Relaxed structures from a DFT study of Ir on Si's site at the 90° Shockley partial in Si (Fd-3m)

They can include metastable forms and reference structures, such as a clean host or a free molecule. Learned potentials proposed many of the starting structures, and made any amorphous part.

The defect in the dipole's cell (IrSi575, net moment 1 μB), relaxed in r2SCAN:
576
Lattice="18.8602 -18.9094 0.0129 21.0645 18.9094 -0.0214 0 0 15.3992" pbc="T T T"
Si 19.64 -16.148 0.026
Si 21.829 -15.345 0.024
Si 15.069 -12.997 0.019
Si 21.741 -12.987 0.016
Si 17.291 -12.202 0.02
Si 23.926 -12.154 0.012
Si 10.55 -9.868 0.018
Si 17.262 -9.837 0.014
Si 23.907 -9.81 0.006
Si 19.488 -9.051 0.011
Si 19.521 -6.69 0.009
Si 8.259 -5.885 0.013
Si 15.07 -5.896 0.005
Si 21.749 -5.901 0.004
Si 28.362 -5.892 0.011
Si 34.792 -3.622 0.012
Si 8.184 -3.511 0.002
Si 15.169 -3.529 0.003
Si 21.856 -3.542 0.002
Si 28.44 -3.531 0.002
Si 3.678 -2.759 0.026
Si 17.443 -2.755 0.002
Si 17.741 -0.405 0.01
Si 36.678 -0.416 0.006
Si 1.079 0.398 0.043
Si 20.262 2.747 0.001
Si 34.006 2.711 0.021
Si 7.34 2.792 0.004
Si 13.744 2.896 0.015
Si 29.341 3.413 0.037
Si 22.513 3.541 0
Si 36.218 3.548 0.01
Si 15.953 3.608 0.004
Si 29.368 5.814 0.018
Si 16.014 5.944 0.007
Si 22.619 5.9 0.001
Si 31.611 6.639 0.004
Si 18.226 6.711 0.001
Si 24.864 6.673 0.003
Si 24.894 9.041 0.003
Si 18.247 9.058 0.007
Si 13.845 9.836 0.023
Si 20.455 9.849 0
Si 27.13 9.822 0.014
Si 20.421 12.204 0.003
Si 27.104 12.199 0.004
Si 16.012 12.952 0.003
Si 22.63 12.993 0
Si 22.535 15.352 0.002
Si 18.093 16.134 0.009
Si 30.625 -2.64 0.126
Si 3.345 -0.399 0.089
Si 7.628 0.428 0.076
Si 13.817 12.172 0.056
Si 13.348 0.614 0.261
Ir 31.32 -0.473 0.593
Si 11.134 0.618 1.255
Si 11.719 -3.425 1.807
Si 33.345 -0.59 1.839
Si 10.578 2.869 1.76
Si 16.32 -16.144 1.95
Si 18.423 -12.987 1.942
Si 25.026 -12.955 1.923
Si 13.902 -12.251 1.943
Si 20.63 -12.197 1.938
Si 13.895 -9.86 1.932
Si 20.599 -9.841 1.932
Si 27.191 -9.81 1.902
Si 16.135 -9.06 1.941
Si 29.407 -9.079 1.92
Si 9.432 -9.045 1.944
Si 22.807 -9.042 1.932
Si 29.406 -6.756 1.922
Si 16.168 -6.684 1.941
Si 22.837 -6.693 1.927
Si 9.435 -6.639 1.932
Si 18.416 -5.905 1.935
Si 25.053 -5.912 1.918
Si 11.687 -5.825 1.871
Si 25.145 -3.564 1.916
Si 18.52 -3.542 1.937
Si 20.773 -2.751 1.924
Si 27.364 -2.804 1.934
Si 14.057 -2.701 1.907
Si 27.672 -0.464 1.858
Si 21.054 -0.4 1.906
Si 23.329 0.386 1.851
Si 37.702 0.405 1.935
Si 23.626 2.736 1.911
Si 4.075 2.762 1.939
Si 16.967 2.757 1.933
Si 32.75 3.393 1.938
Si 19.194 3.546 1.928
Si 25.922 3.481 1.905
Si 6.227 3.611 1.907
Si 12.711 3.733 1.919
Si 32.729 5.803 1.927
Si 19.297 5.902 1.926
Si 25.992 5.859 1.915
Si 12.734 6.04 1.928
Si 14.948 6.745 1.932
Si 21.522 6.696 1.924
Si 8.344 6.775 1.86
Si 28.27 9.019 1.937
Si 14.95 9.074 1.942
Si 21.555 9.056 1.927
Si 17.152 9.85 1.931
Si 23.781 9.843 1.926
Si 17.115 12.192 1.934
Si 23.755 12.208 1.928
Si 19.308 12.988 1.93
Si 25.979 13.005 1.929
Si 19.21 15.339 1.928
Si 21.395 16.143 1.925
Si 21.076 18.501 1.937
Si 18.522 -15.344 1.951
Si 31.582 -5.949 1.997
Si 4.833 -3.537 1.954
Si 33.762 -2.879 1.979
Si 7.056 -2.707 1.96
Si 14.528 -0.372 2.007
Si 4.476 0.414 2.009
Si 16.746 0.403 1.957
Si 30.442 2.57 1.973
Si 28.255 6.616 1.954
Si 31.557 -3.597 2.057
Si 6.789 -0.34 2.111
Si 29.932 0.202 2.274
Si 11.232 -0.341 3.463
Si 26.552 0.354 3.742
Si 9.468 3.686 3.695
Si 26.091 -9.067 3.836
Si 12.776 -9.033 3.849
Si 26.096 -6.741 3.844
Si 12.792 -6.633 3.826
Si 28.311 -6.037 3.848
Si 21.854 -3.548 3.844
Si 24.083 -2.76 3.836
Si 10.658 -2.648 3.755
Si 24.321 -0.409 3.802
Si 36.608 -0.415 3.831
Si 34.32 0.356 3.771
Si 20.274 2.748 3.848
Si 33.999 2.713 3.848
Si 13.684 2.784 3.825
Si 22.526 3.538 3.835
Si 36.218 3.54 3.848
Si 22.63 5.902 3.842
Si 9.45 6.012 3.762
Si 18.208 6.689 3.85
Si 24.878 6.678 3.836
Si 11.642 6.78 3.848
Si 24.911 9.055 3.843
Si 27.147 12.248 3.848
Si 22.518 15.341 3.849
Si 19.645 -16.146 3.877
Si 21.831 -15.342 3.875
Si 15.07 -13.005 3.865
Si 21.734 -12.991 3.864
Si 17.293 -12.209 3.866
Si 23.926 -12.193 3.858
Si 10.548 -9.875 3.865
Si 17.266 -9.845 3.861
Si 23.892 -9.85 3.853
Si 19.491 -9.058 3.858
Si 19.524 -6.698 3.854
Si 15.054 -5.87 3.864
Si 21.749 -5.903 3.85
Si 8.322 -5.806 3.866
Si 28.335 -3.731 3.852
Si 34.831 -3.624 3.908
Si 15.127 -3.492 3.868
Si 8.309 -3.389 3.857
Si 3.654 -2.767 3.87
Si 17.422 -2.742 3.863
Si 3.33 -0.407 3.879
Si 17.723 -0.392 3.916
Si 1.096 0.404 3.861
Si 13.429 0.427 3.899
Si 19.996 0.396 3.862
Si 27.003 2.681 3.857
Si 7.294 2.894 3.858
Si 29.354 3.36 3.939
Si 15.901 3.556 3.853
Si 29.37 5.782 3.892
Si 15.991 5.909 3.855
Si 31.61 6.629 3.856
Si 18.236 9.039 3.851
Si 11.637 9.101 3.852
Si 13.85 9.84 3.865
Si 20.445 9.837 3.852
Si 27.151 9.854 3.852
Si 13.831 12.17 3.887
Si 20.413 12.193 3.854
Si 16.025 12.949 3.876
Si 22.62 12.984 3.851
Si 18.118 16.143 3.859
Si 30.467 -2.866 4.026
Si 7.699 0.603 4.128
Si 29.915 -0.621 4.551
Si 9.904 0.608 5.126
Si 27.698 -0.615 5.518
Si 10.444 2.853 5.627
Si 11.709 -3.434 5.74
Si 23.31 0.4 5.746
Si 37.717 0.4 5.748
Si 8.356 6.749 5.713
Si 16.303 -16.152 5.8
Si 18.51 -15.355 5.802
Si 18.415 -12.996 5.795
Si 25.022 -12.944 5.796
Si 13.942 -12.206 5.789
Si 20.623 -12.207 5.791
Si 20.589 -9.851 5.786
Si 13.916 -9.83 5.773
Si 27.195 -9.827 5.756
Si 9.429 -9.051 5.79
Si 22.796 -9.059 5.778
Si 29.4 -9.063 5.79
Si 16.151 -9.047 5.783
Si 16.181 -6.68 5.778
Si 22.818 -6.713 5.777
Si 29.4 -6.741 5.795
Si 9.433 -6.648 5.787
Si 31.605 -6 5.838
Si 18.426 -5.904 5.778
Si 25.029 -5.943 5.769
Si 11.68 -5.832 5.765
Si 4.817 -3.554 5.786
Si 25.091 -3.608 5.769
Si 18.534 -3.546 5.774
Si 27.3 -2.898 5.755
Si 20.784 -2.751 5.77
Si 33.713 -2.797 5.802
Si 7.026 -2.709 5.775
Si 14.017 -2.694 5.817
Si 21.069 -0.402 5.776
Si 33.443 -0.433 5.767
Si 4.312 0.407 5.832
Si 16.589 0.409 5.84
Si 23.607 2.749 5.766
Si 4.077 2.772 5.788
Si 16.954 2.752 5.78
Si 19.19 3.539 5.77
Si 25.884 3.519 5.76
Si 32.862 3.51 5.796
Si 6.234 3.63 5.803
Si 12.658 3.587 5.752
Si 12.702 5.932 5.758
Si 19.295 5.898 5.773
Si 25.976 5.885 5.768
Si 32.785 5.882 5.78
Si 28.236 6.642 5.788
Si 14.913 6.704 5.777
Si 21.523 6.687 5.769
Si 14.932 9.046 5.788
Si 21.555 9.047 5.773
Si 28.262 9.034 5.777
Si 17.145 9.813 5.78
Si 23.781 9.831 5.77
Si 17.123 12.152 5.784
Si 23.75 12.197 5.772
Si 19.307 12.984 5.78
Si 25.971 12.991 5.772
Si 19.221 15.341 5.783
Si 21.408 16.144 5.78
Si 21.114 18.508 5.769
Si 31.585 -3.679 5.891
Si 6.522 -0.374 5.889
Si 14.266 -0.333 5.944
Si 30.644 2.666 5.879
Si 31.252 0.364 6.175
Si 9.811 -0.373 7.312
Si 26.752 0.333 7.512
Si 10.407 -2.681 7.598
Si 24.439 -0.41 7.624
Si 9.463 3.676 7.588
Si 9.441 5.998 7.64
Si 19.64 -16.15 7.729
Si 21.828 -15.348 7.725
Si 15.071 -12.996 7.72
Si 21.738 -12.991 7.717
Si 17.293 -12.202 7.721
Si 23.923 -12.161 7.713
Si 10.549 -9.866 7.718
Si 17.262 -9.836 7.714
Si 23.899 -9.82 7.706
Si 12.785 -9.052 7.7
Si 19.488 -9.052 7.711
Si 26.106 -9.038 7.682
Si 12.814 -6.667 7.676
Si 19.519 -6.691 7.709
Si 26.128 -6.699 7.694
Si 8.258 -5.885 7.711
Si 15.071 -5.895 7.705
Si 21.747 -5.902 7.703
Si 28.341 -5.933 7.715
Si 28.385 -3.588 7.717
Si 34.81 -3.636 7.701
Si 8.183 -3.511 7.702
Si 15.169 -3.529 7.702
Si 21.851 -3.543 7.701
Si 3.68 -2.76 7.729
Si 17.443 -2.755 7.7
Si 24.085 -2.754 7.69
Si 17.741 -0.405 7.706
Si 36.724 -0.413 7.695
Si 19.981 0.398 7.683
Si 34.515 0.37 7.664
Si 20.262 2.748 7.698
Si 27.022 2.691 7.653
Si 34.016 2.706 7.727
Si 7.338 2.79 7.704
Si 13.744 2.897 7.713
Si 29.33 3.432 7.725
Si 22.513 3.541 7.692
Si 36.225 3.549 7.716
Si 15.952 3.611 7.702
Si 29.361 5.827 7.71
Si 16.013 5.948 7.704
Si 22.619 5.9 7.697
Si 31.608 6.643 7.701
Si 11.646 6.74 7.679
Si 18.227 6.708 7.702
Si 24.864 6.674 7.696
Si 24.893 9.041 7.699
Si 11.643 9.062 7.686
Si 18.248 9.053 7.708
Si 13.85 9.823 7.72
Si 20.456 9.847 7.7
Si 27.13 9.82 7.706
Si 20.422 12.202 7.704
Si 27.104 12.198 7.7
Si 16.022 12.939 7.698
Si 22.631 12.991 7.701
Si 22.537 15.351 7.705
Si 18.106 16.132 7.704
Si 30.599 -2.86 7.846
Si 3.347 -0.401 7.796
Si 1.082 0.396 7.756
Si 7.626 0.427 7.777
Si 13.829 12.153 7.75
Si 13.349 0.614 7.961
Si 31.143 -0.62 8.347
Si 11.135 0.617 8.955
Si 33.325 -0.61 9.414
Si 11.72 -3.424 9.507
Si 27.583 -0.428 9.548
Si 10.578 2.869 9.46
Si 18.421 -12.99 9.644
Si 25.023 -12.96 9.623
Si 13.894 -12.256 9.643
Si 20.628 -12.199 9.639
Si 13.892 -9.863 9.632
Si 20.597 -9.842 9.633
Si 27.186 -9.821 9.603
Si 16.132 -9.063 9.641
Si 29.404 -9.098 9.621
Si 9.43 -9.042 9.644
Si 22.805 -9.043 9.632
Si 29.399 -6.779 9.625
Si 16.167 -6.686 9.641
Si 22.833 -6.692 9.627
Si 9.435 -6.638 9.632
Si 18.414 -5.907 9.635
Si 25.048 -5.91 9.618
Si 11.687 -5.823 9.57
Si 25.138 -3.559 9.617
Si 18.518 -3.543 9.636
Si 33.747 -2.9 9.643
Si 20.769 -2.752 9.624
Si 27.353 -2.788 9.641
Si 14.058 -2.7 9.607
Si 21.043 -0.4 9.605
Si 23.311 0.391 9.551
Si 23.618 2.74 9.608
Si 4.074 2.759 9.64
Si 16.968 2.759 9.632
Si 32.728 3.382 9.637
Si 19.196 3.545 9.628
Si 25.909 3.492 9.599
Si 6.226 3.607 9.608
Si 12.712 3.732 9.619
Si 32.718 5.799 9.624
Si 19.298 5.901 9.627
Si 25.986 5.868 9.612
Si 12.735 6.039 9.628
Si 28.247 6.63 9.648
Si 14.949 6.742 9.633
Si 21.524 6.695 9.624
Si 8.341 6.767 9.561
Si 28.266 9.028 9.633
Si 14.952 9.07 9.645
Si 21.556 9.055 9.628
Si 17.153 9.846 9.632
Si 23.782 9.841 9.625
Si 17.117 12.188 9.636
Si 23.755 12.207 9.629
Si 19.308 12.988 9.631
Si 25.98 13.002 9.629
Si 19.209 15.339 9.63
Si 21.395 16.142 9.628
Si 16.32 -16.148 9.655
Si 18.522 -15.347 9.653
Si 31.594 -6.021 9.712
Si 4.833 -3.539 9.656
Si 7.056 -2.708 9.661
Si 14.531 -0.371 9.707
Si 4.474 0.412 9.715
Si 16.75 0.404 9.656
Si 37.691 0.4 9.651
Si 30.375 2.651 9.711
Si 21.069 18.499 9.65
Si 31.576 -3.701 9.773
Si 6.789 -0.341 9.814
Si 29.775 0.349 9.942
Si 11.234 -0.341 11.163
Si 26.503 0.376 11.448
Si 9.468 3.684 11.395
Si 26.088 -9.07 11.535
Si 12.775 -9.032 11.549
Si 26.091 -6.743 11.543
Si 12.792 -6.632 11.526
Si 28.305 -6.043 11.544
Si 28.328 -3.737 11.546
Si 21.849 -3.55 11.545
Si 24.075 -2.758 11.537
Si 10.659 -2.648 11.455
Si 24.289 -0.404 11.51
Si 36.534 -0.423 11.524
Si 34.203 0.323 11.451
Si 33.972 2.694 11.542
Si 13.686 2.785 11.525
Si 22.526 3.538 11.539
Si 36.2 3.525 11.546
Si 22.63 5.902 11.544
Si 9.45 6.009 11.463
Si 24.877 6.679 11.54
Si 11.642 6.775 11.549
Si 24.911 9.055 11.546
Si 27.147 12.248 11.549
Si 19.644 -16.148 11.579
Si 21.83 -15.344 11.576
Si 15.059 -13.016 11.564
Si 21.733 -12.993 11.565
Si 17.284 -12.217 11.566
Si 23.925 -12.195 11.558
Si 10.547 -9.873 11.564
Si 17.261 -9.851 11.561
Si 23.889 -9.852 11.553
Si 19.487 -9.062 11.558
Si 19.521 -6.701 11.555
Si 15.054 -5.87 11.564
Si 21.746 -5.905 11.551
Si 8.322 -5.805 11.566
Si 34.813 -3.614 11.593
Si 15.128 -3.492 11.568
Si 8.31 -3.39 11.558
Si 3.652 -2.77 11.573
Si 17.422 -2.741 11.563
Si 3.326 -0.409 11.585
Si 17.724 -0.391 11.618
Si 1.088 0.401 11.57
Si 13.432 0.427 11.599
Si 19.997 0.396 11.568
Si 20.274 2.747 11.55
Si 26.977 2.702 11.558
Si 7.295 2.893 11.559
Si 15.903 3.556 11.554
Si 29.35 5.824 11.602
Si 15.993 5.909 11.557
Si 31.604 6.632 11.556
Si 18.209 6.689 11.552
Si 18.236 9.04 11.554
Si 11.638 9.095 11.555
Si 13.854 9.824 11.578
Si 20.445 9.837 11.553
Si 27.151 9.854 11.554
Si 13.837 12.148 11.611
Si 20.411 12.194 11.556
Si 16.018 12.955 11.569
Si 22.619 12.983 11.552
Si 22.515 15.34 11.553
Si 18.103 16.145 11.554
Si 30.466 -2.887 11.697
Si 29.308 3.43 11.654
Si 7.702 0.603 11.828
Si 29.88 -0.633 12.104
Si 9.907 0.608 12.826
Si 27.693 -0.615 13.18
Si 10.446 2.852 13.328
Si 11.71 -3.434 13.44
Si 37.662 0.39 13.444
Si 8.356 6.751 13.413
Si 16.293 -16.157 13.497
Si 18.503 -15.359 13.5
Si 18.41 -12.999 13.494
Si 25.023 -12.943 13.496
Si 13.932 -12.215 13.487
Si 20.62 -12.208 13.491
Si 20.588 -9.852 13.486
Si 13.911 -9.836 13.472
Si 27.195 -9.825 13.456
Si 9.43 -9.05 13.491
Si 16.147 -9.051 13.483
Si 22.796 -9.059 13.478
Si 29.399 -9.06 13.49
Si 16.179 -6.683 13.477
Si 22.819 -6.712 13.477
Si 29.396 -6.737 13.494
Si 9.434 -6.648 13.488
Si 31.593 -5.982 13.543
Si 18.425 -5.906 13.478
Si 25.03 -5.94 13.468
Si 11.681 -5.832 13.465
Si 4.817 -3.555 13.486
Si 25.091 -3.604 13.467
Si 18.533 -3.547 13.475
Si 27.301 -2.893 13.45
Si 20.784 -2.752 13.473
Si 33.693 -2.811 13.496
Si 7.026 -2.71 13.475
Si 14.018 -2.694 13.517
Si 33.339 -0.47 13.503
Si 21.069 -0.402 13.485
Si 4.316 0.407 13.531
Si 16.59 0.409 13.542
Si 23.311 0.4 13.466
Si 23.603 2.75 13.474
Si 4.079 2.772 13.488
Si 16.955 2.751 13.481
Si 19.191 3.539 13.472
Si 25.878 3.52 13.474
Si 32.835 3.49 13.491
Si 6.235 3.631 13.503
Si 12.659 3.586 13.452
Si 12.703 5.932 13.46
Si 19.296 5.898 13.475
Si 25.975 5.887 13.476
Si 32.773 5.868 13.477
Si 14.915 6.7 13.482
Si 21.524 6.687 13.471
Si 28.232 6.655 13.506
Si 14.934 9.041 13.499
Si 21.555 9.047 13.474
Si 28.26 9.043 13.486
Si 17.142 9.821 13.481
Si 23.781 9.831 13.473
Si 17.114 12.164 13.485
Si 23.751 12.196 13.473
Si 19.301 12.988 13.48
Si 25.972 12.989 13.473
Si 19.207 15.346 13.482
Si 21.397 16.145 13.48
Si 21.081 18.506 13.469
Si 31.555 -3.655 13.604
Si 6.525 -0.375 13.588
Si 14.266 -0.333 13.645
Si 30.597 2.663 13.556
Si 31.094 0.326 13.794
Si 9.812 -0.373 15.012
Si 26.808 0.315 15.224
Si 10.407 -2.681 15.298
Si 24.473 -0.412 15.33
Si 9.464 3.678 15.287
Si 9.441 6.001 15.339
Si 12.785 -9.054 15.399
Si 26.116 -9.021 15.38
Si 12.814 -6.668 15.376
Si 26.146 -6.675 15.391
Si 24.093 -2.753 15.391
Si 19.981 0.397 15.389
Si 34.434 0.364 15.39
Si 27.033 2.679 15.357
Si 11.645 6.744 15.38
Si 11.642 9.067 15.386
